In1 P1 Sc2 (C2/m) | HISS | average volume per atom 22 Å^3/atom
Zn1 Zr3 (I4/mmm) | vdW-DF3-opt2 | E$_f$ -0.1 eV atom⁻¹
Cl4 Li1 Y1 (C2/m) | PET-OMat-S+D3(BJ) (machine-learned potential) (remark: without LO-TO splitting) | highest phonon wavenumber at q = 0 (without LO–TO splitting) 309 1/cm
stannite Cu$_2$CdSnSe$_4$ (I$\bar{4}$2m), -1.2% equibiaxial strain in (100) | GGA-PBEsol (remark: without LO-TO splitting) | highest phonon wavenumber at q = 0 (without LO–TO splitting) 227 1/cm
Sn3Ge2SiN8 (R3m) | r²SCAN | directionally averaged hole effective mass (harmonic mean) 0.659 mₑ
Ag1 Co3 Ru2 (P4/mmm) | vdW-DF2 (remark: doubtful) | electronic density of states near the Fermi level (within about 0.2 eV) 1.499 states/eV per atom
NbVSe5 (Pnma) | GGA-PBEsol | E$_f$ -0.3 eV atom⁻¹
Mo$_2$GaC MAX phase | r²SCAN | average volume per atom 13 Å^3/atom